Task: estimate the RPBE + harmonic transition-state theory on rescaled rev-vdW-DF2 geometries and vibrations result for inward transport of chlorine atoms at the (111)-oriented molybdenum surface (1.9 Cl atoms/nm², from the most stable surface site to the most stable site 2.15–4.3 Å below the surface) (remark: not checked against measurements; the saddle leads to a state with a displaced host atom).
Answer: log10 k (k in s⁻¹) at 200 °C -80.2, log10 k (k in s⁻¹) at 300 °C -64.2 and log10 k (k in s⁻¹) at 400 °C -53.0

Q: What does RPBE + harmonic transition-state theory on rescaled rev-vdW-DF2 geometries and vibrations give for inward migration of carbon at the stepped (10-15) surface of ruthenium (C at 1.0 at./nm², from its strongest binding site on the surface to its strongest within 2.15 Å below it) (remark: the same calculation in rev-vdW-DF2 missed its lab check; a lower route may have been missed)?
A: The log10 k (k in s⁻¹) at 200 °C is 3.7, the log10 k (k in s⁻¹) at 300 °C is 5.3 and the log10 k (k in s⁻¹) at 400 °C is 6.4.